Relaxed structures from a DFT study of interstitial Cu at the Cd core of the 30° Shockley partial in CdTe (F-43m)

They can include metastable forms and reference structures, such as a clean host or a free molecule. Learned potentials proposed many of the starting structures, and made any amorphous part.

The defect in the perfect supercell (Cd288CuTe288, charge +3), relaxed in r2SCAN:
577
Lattice="24.0947 -22.7167 0 24.0947 22.7167 0 0 0 18.5481" pbc="T T T"
Te 24.094 -19.875 0
Cd 26.77 -18.933 0
Te 18.738 -16.089 0
Te 26.766 -16.092 -0.001
Cd 29.439 -15.15 -0.001
Cd 21.413 -15.144 0
Te 13.387 -12.303 0
Te 21.413 -12.304 -0.001
Te 29.441 -12.307 -0.001
Cd 16.062 -11.356 0
Cd 24.087 -11.359 -0.001
Cd 32.109 -11.364 0
Te 16.064 -8.516 -0.001
Te 24.086 -8.519 -0.001
Te 32.095 -8.523 0
Cd 10.713 -7.57 0
Cd 18.74 -7.57 -0.001
Cd 26.755 -7.568 0
Cd 34.71 -7.493 0.001
Te 10.714 -4.729 -0.001
Te 18.742 -4.729 -0.001
Te 26.768 -4.731 0
Te 34.813 -4.697 0.001
Te 42.849 -4.72 0.001
Cd 5.362 -3.787 0
Cd 13.391 -3.784 -0.001
Cd 21.418 -3.785 0
Cd 29.437 -3.776 0.001
Cd 37.507 -3.77 0.002
Te 5.359 -0.946 -0.001
Te 13.391 -0.942 -0.001
Te 21.421 -0.945 -0.001
Te 29.449 -0.941 0.001
Te 37.484 -0.939 0.002
Te 45.517 -0.94 0.001
Cd 0.006 0.002 0.001
Cd 8.036 -0.004 -0.001
Cd 16.066 0.005 -0.001
Cd 24.097 0 0
Cd 32.124 0.005 0.002
Cd 40.163 0.008 0.002
Te 8.03 2.839 -0.001
Te 24.099 2.84 0
Te 32.128 2.842 0.001
Te 40.158 2.845 0.001
Te 16.066 2.85 -0.001
Cd 10.707 3.774 -0.001
Cd 18.749 3.779 0
Cd 26.776 3.787 0.001
Cd 34.804 3.789 0.002
Cd 42.835 3.789 0.001
Te 10.67 6.629 -0.001
Te 18.753 6.623 0
Te 26.776 6.627 0.001
Te 34.804 6.627 0.001
Cd 13.345 7.484 -0.001
Cd 21.433 7.57 0.001
Cd 29.454 7.573 0.002
Cd 37.48 7.575 0.001
Te 21.43 10.412 0.001
Te 29.454 10.413 0.001
Te 13.404 10.464 0.001
Cd 16.133 11.381 0.001
Cd 24.109 11.359 0.001
Cd 32.131 11.36 0.001
Te 16.106 14.214 0.001
Te 24.105 14.2 0.001
Te 32.132 14.2 0
Cd 26.783 15.145 0.001
Cd 18.795 15.164 0.001
Te 26.779 17.986 0
Cd 21.435 18.939 0.002
Cd 22.755 -18.93 2.319
Te 22.751 -16.09 2.318
Te 30.772 -16.098 2.32
Cd 17.399 -15.143 2.319
Cd 25.426 -15.147 2.318
Te 17.4 -12.303 2.318
Te 25.427 -12.306 2.317
Te 33.436 -12.319 2.323
Cd 12.049 -11.356 2.319
Cd 20.075 -11.357 2.319
Cd 28.099 -11.361 2.319
Te 12.051 -8.516 2.318
Te 20.077 -8.517 2.318
Te 28.094 -8.521 2.318
Te 36.18 -8.527 2.285
Cd 14.727 -7.57 2.318
Cd 22.751 -7.571 2.32
Cd 30.753 -7.556 2.318
Cd 38.887 -7.547 2.321
Te 6.7 -4.73 2.318
Te 14.729 -4.729 2.317
Te 22.756 -4.731 2.319
Te 30.782 -4.726 2.319
Te 38.832 -4.722 2.321
Cd 9.377 -3.785 2.318
Cd 17.404 -3.782 2.318
Cd 25.43 -3.783 2.321
Cd 33.449 -3.773 2.325
Cd 41.516 -3.774 2.323
Te 1.342 -0.945 2.319
Te 9.376 -0.943 2.317
Te 17.405 -0.941 2.316
Te 25.435 -0.945 2.32
Te 33.466 -0.941 2.321
Te 41.5 -0.939 2.32
Cd 4.019 -0.004 2.318
Cd 12.053 0.002 2.317
Cd 20.083 -0.001 2.318
Cd 28.11 0.003 2.322
Cd 36.143 0.006 2.322
Cd 44.179 0.005 2.321
Te 4.013 2.837 2.318
Te 12.052 2.848 2.317
Te 20.085 2.84 2.319
Te 28.113 2.842 2.32
Te 36.142 2.842 2.32
Te 44.173 2.843 2.319
Cd 6.689 3.775 2.32
Cd 14.727 3.798 2.314
Cd 22.763 3.784 2.319
Cd 30.79 3.787 2.321
Cd 38.819 3.79 2.321
Te 22.763 6.626 2.321
Te 30.791 6.626 2.32
Te 38.818 6.628 2.319
Te 14.728 6.653 2.317
Cd 9.348 7.551 2.341
Cd 17.423 7.57 2.314
Cd 25.441 7.572 2.321
Cd 33.467 7.574 2.32
Te 17.42 10.413 2.323
Te 25.441 10.413 2.32
Te 33.468 10.414 2.319
Cd 20.104 11.361 2.321
Cd 28.119 11.359 2.32
Te 20.096 14.2 2.325
Te 28.118 14.199 2.32
Cd 22.776 15.148 2.322
Cd 30.795 15.146 2.319
Te 22.765 17.987 2.32
Cd 25.443 18.931 2.32
Cd 12.006 11.288 2.409
Te 24.092 -19.877 4.637
Cd 26.769 -18.936 4.638
Te 18.738 -16.089 4.637
Te 26.762 -16.095 4.637
Cd 29.435 -15.155 4.642
Cd 21.413 -15.144 4.637
Te 13.387 -12.303 4.637
Te 21.414 -12.304 4.636
Te 29.433 -12.313 4.638
Cd 16.062 -11.356 4.637
Cd 24.088 -11.358 4.637
Te 16.064 -8.516 4.636
Te 24.091 -8.518 4.638
Te 32.095 -8.54 4.625
Cd 10.713 -7.571 4.637
Cd 18.739 -7.569 4.637
Cd 26.763 -7.569 4.643
Te 10.714 -4.73 4.636
Te 18.742 -4.729 4.636
Te 26.771 -4.731 4.638
Te 34.818 -4.743 4.621
Te 42.844 -4.727 4.64
Cd 5.361 -3.787 4.638
Cd 13.39 -3.784 4.636
Cd 21.418 -3.785 4.638
Cd 29.443 -3.781 4.644
Cd 37.497 -3.779 4.645
Te 5.358 -0.946 4.637
Te 13.39 -0.943 4.635
Te 21.421 -0.945 4.637
Te 29.45 -0.945 4.639
Te 37.482 -0.945 4.638
Te 45.515 -0.944 4.638
Cd 0.003 -0.001 4.638
Cd 8.035 -0.005 4.637
Cd 16.065 0.006 4.633
Cd 24.097 0 4.639
Cd 32.126 0.002 4.643
Cd 40.16 0.004 4.64
Te 8.032 2.838 4.637
Te 16.064 2.85 4.631
Te 24.099 2.84 4.638
Te 32.128 2.84 4.64
Te 40.157 2.842 4.638
Cd 10.708 3.774 4.639
Cd 18.745 3.783 4.636
Cd 26.776 3.786 4.64
Cd 34.804 3.789 4.639
Cd 42.834 3.788 4.638
Te 10.707 6.62 4.643
Te 18.744 6.627 4.636
Te 26.777 6.626 4.639
Te 34.804 6.627 4.638
Cd 13.38 7.556 4.649
Cd 21.425 7.57 4.638
Cd 29.454 7.571 4.64
Cd 37.48 7.574 4.638
Te 21.427 10.412 4.641
Te 29.455 10.412 4.638
Cd 16.094 11.366 4.64
Cd 24.106 11.358 4.639
Cd 32.131 11.359 4.638
Te 16.078 14.202 4.644
Te 24.104 14.199 4.641
Te 32.132 14.199 4.637
Cd 26.782 15.145 4.639
Cd 18.762 15.153 4.642
Te 26.779 17.985 4.638
Cd 21.429 18.935 4.639
Cd 32.103 -11.383 4.656
Cd 34.728 -7.563 4.702
Te 13.412 10.405 4.662
Te 36.155 -8.527 6.945
Cd 22.754 -18.931 6.956
Te 22.751 -16.091 6.956
Te 30.783 -16.096 6.956
Cd 17.399 -15.143 6.956
Cd 25.426 -15.147 6.957
Te 17.4 -12.303 6.955
Te 25.426 -12.306 6.955
Te 33.462 -12.314 6.96
Cd 12.049 -11.357 6.956
Cd 20.075 -11.356 6.955
Cd 28.099 -11.36 6.96
Te 12.05 -8.517 6.955
Te 20.078 -8.516 6.955
Te 28.11 -8.52 6.956
Cd 14.726 -7.57 6.955
Cd 22.752 -7.57 6.957
Cd 30.781 -7.571 6.965
Cd 38.833 -7.558 6.959
Te 6.698 -4.732 6.955
Te 14.728 -4.73 6.954
Te 22.758 -4.731 6.956
Te 30.795 -4.736 6.953
Te 38.828 -4.726 6.961
Cd 9.375 -3.788 6.955
Cd 17.403 -3.782 6.954
Cd 25.433 -3.784 6.959
Cd 33.473 -3.795 6.952
Cd 41.508 -3.778 6.959
Te 33.471 -0.957 6.954
Te 1.341 -0.946 6.956
Te 9.374 -0.947 6.955
Te 17.403 -0.941 6.952
Te 25.436 -0.945 6.957
Te 41.499 -0.942 6.957
Cd 4.019 -0.003 6.956
Cd 12.051 -0.005 6.955
Cd 20.081 0 6.955
Cd 28.111 0.001 6.96
Cd 36.143 0.004 6.958
Cd 44.177 0.003 6.957
Te 4.015 2.838 6.955
Te 12.051 2.837 6.955
Te 20.082 2.842 6.955
Te 28.113 2.84 6.958
Te 36.142 2.84 6.956
Te 44.172 2.842 6.956
Cd 6.691 3.778 6.956
Cd 14.728 3.779 6.956
Cd 22.76 3.785 6.956
Cd 30.791 3.784 6.96
Cd 38.818 3.789 6.957
Te 14.73 6.623 6.958
Te 22.76 6.626 6.956
Te 30.791 6.624 6.958
Te 38.818 6.627 6.956
Cd 9.362 7.559 6.962
Cd 17.409 7.569 6.957
Cd 25.438 7.571 6.957
Cd 33.467 7.573 6.957
Te 17.411 10.412 6.96
Te 25.44 10.412 6.957
Te 33.468 10.412 6.956
Cd 12.038 11.348 6.968
Cd 20.091 11.359 6.958
Cd 28.118 11.358 6.957
Te 20.087 14.199 6.96
Te 28.117 14.198 6.957
Cd 22.766 15.146 6.958
Cd 30.794 15.144 6.956
Te 22.762 17.986 6.957
Cd 25.441 18.93 6.957
Te 24.093 -19.877 9.274
Cd 26.77 -18.934 9.274
Te 18.737 -16.089 9.274
Te 26.767 -16.093 9.273
Cd 29.442 -15.151 9.273
Cd 21.412 -15.143 9.274
Te 13.387 -12.304 9.274
Te 21.413 -12.303 9.273
Te 29.444 -12.309 9.273
Cd 16.062 -11.356 9.274
Cd 24.087 -11.357 9.274
Cd 32.114 -11.362 9.274
Te 16.064 -8.516 9.273
Te 24.094 -8.517 9.273
Te 32.136 -8.522 9.274
Cd 10.713 -7.572 9.274
Cd 18.739 -7.568 9.274
Cd 26.768 -7.571 9.274
Cd 34.811 -7.576 9.274
Te 10.713 -4.732 9.273
Te 18.741 -4.728 9.273
Te 26.778 -4.732 9.274
Te 34.811 -4.74 9.275
Te 42.842 -4.731 9.275
Cd 5.36 -3.788 9.274
Cd 13.39 -3.787 9.274
Cd 21.417 -3.784 9.274
Cd 29.454 -3.787 9.275
Cd 37.483 -3.776 9.276
Te 5.357 -0.947 9.274
Te 13.39 -0.946 9.273
Te 21.419 -0.944 9.274
Te 29.454 -0.95 9.275
Te 37.483 -0.942 9.276
Te 45.514 -0.945 9.275
Cd 0.002 -0.001 9.275
Cd 8.034 -0.005 9.274
Cd 16.067 -0.003 9.273
Cd 24.095 0.001 9.274
Cd 32.132 -0.01 9.276
Cd 40.161 0.005 9.276
Te 8.033 2.836 9.273
Te 16.067 2.84 9.273
Te 24.097 2.841 9.274
Te 32.13 2.831 9.275
Te 40.157 2.843 9.275
Cd 10.709 3.776 9.273
Cd 18.745 3.784 9.274
Cd 26.774 3.786 9.275
Cd 34.803 3.786 9.276
Cd 42.834 3.788 9.275
Te 10.711 6.619 9.273
Te 18.745 6.626 9.274
Te 26.775 6.626 9.275
Te 34.804 6.625 9.275
Cd 13.386 7.564 9.274
Cd 21.424 7.57 9.275
Cd 29.453 7.571 9.276
Cd 37.48 7.573 9.275
Te 13.392 10.408 9.274
Te 21.426 10.411 9.275
Te 29.454 10.411 9.275
Cd 16.07 11.359 9.275
Cd 24.104 11.358 9.275
Cd 32.131 11.358 9.275
Te 16.065 14.199 9.275
Te 24.102 14.198 9.275
Te 32.131 14.198 9.274
Cd 18.747 15.148 9.275
Cd 26.78 15.144 9.275
Te 26.778 17.984 9.274
Cd 21.426 18.933 9.275
Cd 22.754 -18.931 11.592
Te 22.751 -16.091 11.591
Te 30.783 -16.096 11.59
Cd 17.399 -15.143 11.593
Cd 25.426 -15.147 11.59
Te 17.4 -12.303 11.592
Te 25.426 -12.306 11.591
Te 33.462 -12.314 11.587
Cd 12.049 -11.357 11.593
Cd 20.075 -11.356 11.592
Cd 28.099 -11.36 11.587
Te 12.05 -8.517 11.592
Te 20.078 -8.516 11.591
Te 28.109 -8.521 11.591
Te 36.155 -8.527 11.604
Cd 14.726 -7.57 11.593
Cd 22.752 -7.571 11.59
Cd 30.78 -7.572 11.584
Cd 38.833 -7.558 11.592
Te 6.698 -4.732 11.592
Te 14.728 -4.73 11.592
Te 22.758 -4.731 11.591
Te 30.795 -4.736 11.596
Te 38.828 -4.726 11.59
Cd 9.375 -3.788 11.592
Cd 17.403 -3.783 11.593
Cd 25.433 -3.784 11.589
Cd 33.473 -3.795 11.598
Cd 41.508 -3.778 11.592
Te 33.471 -0.957 11.597
Te 1.341 -0.946 11.592
Te 9.374 -0.947 11.591
Te 17.403 -0.941 11.594
Te 25.436 -0.945 11.591
Te 41.499 -0.942 11.594
Cd 4.019 -0.003 11.592
Cd 12.051 -0.005 11.591
Cd 20.081 0 11.593
Cd 28.111 0.001 11.591
Cd 36.142 0.003 11.594
Cd 44.177 0.003 11.594
Te 4.015 2.838 11.591
Te 12.051 2.837 11.591
Te 20.082 2.841 11.593
Te 28.113 2.84 11.592
Te 36.142 2.84 11.594
Te 44.172 2.842 11.593
Cd 6.691 3.778 11.59
Cd 14.728 3.779 11.591
Cd 22.76 3.785 11.593
Cd 30.791 3.784 11.591
Cd 38.818 3.789 11.594
Te 14.73 6.623 11.589
Te 22.76 6.626 11.593
Te 30.791 6.624 11.592
Te 38.818 6.627 11.593
Cd 9.362 7.559 11.584
Cd 17.409 7.569 11.592
Cd 25.438 7.571 11.594
Cd 33.466 7.573 11.594
Te 17.411 10.411 11.589
Te 25.44 10.412 11.593
Te 33.468 10.412 11.593
Cd 12.037 11.348 11.581
Cd 20.091 11.359 11.592
Cd 28.118 11.357 11.594
Te 20.087 14.199 11.59
Te 28.117 14.198 11.592
Cd 22.766 15.146 11.592
Cd 30.794 15.144 11.593
Te 22.762 17.985 11.593
Cd 25.441 18.93 11.593
Cd 34.726 -7.563 13.846
Te 24.092 -19.877 13.91
Cd 26.769 -18.936 13.909
Te 18.737 -16.089 13.911
Te 26.762 -16.095 13.909
Cd 29.435 -15.156 13.904
Cd 21.413 -15.144 13.911
Te 13.387 -12.303 13.911
Te 21.414 -12.304 13.91
Te 29.432 -12.314 13.908
Cd 16.062 -11.356 13.911
Cd 24.088 -11.358 13.91
Cd 32.103 -11.383 13.891
Te 16.064 -8.516 13.911
Te 24.091 -8.518 13.909
Te 32.095 -8.54 13.923
Cd 10.713 -7.571 13.911
Cd 18.739 -7.569 13.91
Cd 26.763 -7.57 13.905
Te 10.714 -4.731 13.911
Te 18.742 -4.729 13.91
Te 26.771 -4.732 13.909
Te 34.818 -4.742 13.929
Te 42.844 -4.728 13.91
Cd 5.361 -3.787 13.911
Cd 13.39 -3.784 13.911
Cd 21.418 -3.785 13.909
Cd 29.443 -3.781 13.905
Cd 37.497 -3.779 13.906
Te 5.358 -0.947 13.91
Te 13.39 -0.943 13.911
Te 21.421 -0.945 13.91
Te 29.45 -0.945 13.911
Te 37.482 -0.945 13.913
Te 45.515 -0.944 13.911
Cd 0.003 -0.001 13.911
Cd 8.035 -0.005 13.91
Cd 16.065 0.005 13.913
Cd 24.097 0 13.91
Cd 32.126 0.002 13.908
Cd 40.16 0.004 13.912
Te 8.032 2.837 13.909
Te 16.064 2.849 13.916
Te 24.099 2.84 13.911
Te 32.128 2.84 13.911
Te 40.157 2.842 13.912
Cd 10.708 3.773 13.907
Cd 18.745 3.783 13.912
Cd 26.776 3.786 13.911
Cd 34.804 3.788 13.912
Cd 42.834 3.788 13.911
Te 10.707 6.62 13.903
Te 18.744 6.627 13.912
Te 26.777 6.626 13.911
Te 34.804 6.627 13.912
Cd 13.38 7.556 13.899
Cd 21.425 7.57 13.912
Cd 29.454 7.571 13.911
Cd 37.48 7.574 13.912
Te 13.412 10.405 13.886
Te 21.427 10.411 13.909
Te 29.454 10.412 13.911
Cd 16.094 11.366 13.909
Cd 24.106 11.358 13.911
Cd 32.131 11.359 13.912
Te 16.078 14.202 13.906
Te 24.104 14.199 13.909
Te 32.132 14.199 13.911
Cd 26.782 15.145 13.911
Cd 18.762 15.153 13.909
Te 26.778 17.985 13.911
Cd 21.429 18.935 13.912
Cd 12.006 11.288 16.14
Cd 22.755 -18.93 16.229
Te 22.751 -16.09 16.229
Te 30.772 -16.098 16.226
Cd 17.399 -15.143 16.23
Cd 25.426 -15.147 16.228
Te 17.4 -12.303 16.229
Te 25.427 -12.306 16.229
Te 33.437 -12.319 16.224
Cd 12.049 -11.356 16.23
Cd 20.075 -11.357 16.229
Cd 28.099 -11.361 16.228
Te 12.051 -8.516 16.23
Te 20.077 -8.517 16.228
Te 28.094 -8.521 16.229
Cd 14.727 -7.57 16.23
Cd 22.751 -7.571 16.227
Cd 30.753 -7.556 16.231
Cd 38.887 -7.547 16.23
Te 6.7 -4.73 16.229
Te 14.729 -4.729 16.229
Te 22.756 -4.731 16.228
Te 30.781 -4.726 16.23
Te 38.832 -4.722 16.23
Cd 9.377 -3.785 16.229
Cd 17.404 -3.783 16.229
Cd 25.43 -3.783 16.228
Cd 33.449 -3.773 16.226
Cd 41.516 -3.774 16.229
Te 1.342 -0.945 16.23
Te 9.376 -0.943 16.229
Te 17.405 -0.941 16.23
Te 25.435 -0.945 16.229
Te 33.466 -0.941 16.23
Te 41.5 -0.939 16.231
Cd 4.019 -0.004 16.229
Cd 12.053 0.002 16.229
Cd 20.083 -0.002 16.229
Cd 28.11 0.003 16.229
Cd 36.143 0.006 16.23
Cd 44.179 0.005 16.23
Te 4.013 2.837 16.228
Te 12.052 2.847 16.229
Te 20.085 2.84 16.228
Te 28.113 2.842 16.23
Te 36.142 2.842 16.231
Te 44.173 2.843 16.23
Cd 6.689 3.775 16.227
Cd 14.727 3.797 16.233
Cd 22.763 3.784 16.23
Cd 30.79 3.787 16.23
Cd 38.819 3.789 16.231
Te 22.763 6.626 16.229
Te 30.791 6.626 16.23
Te 38.818 6.628 16.23
Te 14.727 6.653 16.23
Cd 9.348 7.551 16.206
Cd 17.423 7.57 16.235
Cd 25.441 7.572 16.23
Cd 33.467 7.574 16.231
Te 17.419 10.413 16.227
Te 25.441 10.413 16.23
Te 33.468 10.413 16.23
Cd 20.104 11.361 16.23
Cd 28.119 11.359 16.23
Te 20.096 14.2 16.225
Te 28.118 14.199 16.23
Cd 22.776 15.148 16.229
Cd 30.795 15.146 16.23
Te 22.765 17.987 16.23
Cd 25.443 18.931 16.23
Te 36.18 -8.525 16.262
Cu 36.456 -9.823 18.546
